Simulation summary

Within MGGAC, VIr3 [Pm-3m] (+1.5% uniaxial strain along [001]) is found to have a density of states within about 0.2 eV of the Fermi level of 0.454 states/eV per atom and a mean Fermi velocity of 5.341 10⁵ m/s.

zirconium monogermanide [Fm-3m] was studied in LDA, where its density of states within about 0.2 eV of the Fermi level equals 0.247 states/eV per atom and its mean Fermi velocity equals 4.767 10⁵ m/s.

Within PBEsol, ordered Sn₀.₅Ge₀.₅ [P-3m1] is found to have a density of states within about 0.2 eV of the Fermi level of 0.243 states/eV per atom, a mean Fermi velocity of 4.468 10⁵ m/s, a Drude plasma energy (mean over directions) of 2.670 eV, a Drude plasma energy (in the basal plane) of 2.943 eV, a Drude plasma energy (along c) of 2.015 eV and a resistivity times mean free path, ρλ (mean over directions) of 38.42 10⁻¹⁶ Ω m².

3R-TaSe2 [R3m] (+4.5% shear strain between [1-100] and [11-20]) was studied in r2SCAN, where its density of states within about 0.2 eV of the Fermi level equals 0.751 states/eV per atom and its mean Fermi velocity equals 2.769 10⁵ m/s.

Within HSEsol, ordered Mg₀.₅Cd₀.₅PtIn [P-4m2] (+2% biaxial strain parallel to (001)) is found to have a density of states within about 0.2 eV of the Fermi level of 0.375 states/eV per atom and a mean in-plane stress, positive in tension of 2.092 GPa.

Within HSE06+D3(BJ), AsP [P-3m1] (at a pressure of 6 GPa) (remark: doubtful: the k-mesh, or the interpolation on it, may be too coarse) is found to have a density of states within about 0.2 eV of the Fermi level of 0.119 states/eV per atom.

Within rSCAN, AuMgBi [F-43m] (at a pressure of 3 GPa) is found to have a density of states within about 0.2 eV of the Fermi level of 0.203 states/eV per atom and a mean Fermi velocity of 8.889 10⁵ m/s.

Within PBEsol+SOC, CrMn2Ni [P4/mmm] (remark: doubtful) is found to have a density of states within about 0.2 eV of the Fermi level of 0.910 states/eV per atom, a largest spin moment on one atom of 3.155 μB and a largest orbital moment on one atom, in size of 0.052 μB.

Within rev-vdW-DF2, NbRuSi [P-6m2] (+2% biaxial strain parallel to (10-10)) is found to have a density of states within about 0.2 eV of the Fermi level of 0.565 states/eV per atom, a mean Fermi velocity of 5.007 10⁵ m/s, an energy relative to the unstrained cell of 12.92 meV/atom and a mean in-plane stress, positive in tension of 6.488 GPa.

Within LDA, infinite-layer CaCuO₂ (+3% biaxial strain parallel to (100)) is found to have a density of states within about 0.2 eV of the Fermi level of 0.172 states/eV per atom, a mean Fermi velocity of 6.782 10⁵ m/s, an energy relative to the unstrained cell of 14.86 meV/atom and a mean in-plane stress, positive in tension of 6.737 GPa.

InGa₃NSb₃ [P3m1] was studied in revTPSS, where its density of states within about 0.2 eV of the Fermi level equals 0.240 states/eV per atom.

Within HSE03, Mo₄GeC₂Sb [P-6m2] is found to have a density of states within about 0.2 eV of the Fermi level of 0.439 states/eV per atom.